Simulation summary

BaMg3Cd2 (space group P6/mmm), wavelength: 800, thickness: 10 / PBEsol / metric chroma (C*): 2 / planar-surface αs: 28 % / visible light transmittance of a film 10 nm thick: 27 % / hyperbolic bandwidth: 0.00 eV / absolute reflectance anisotropy between polarizations at 800 nm: 2 points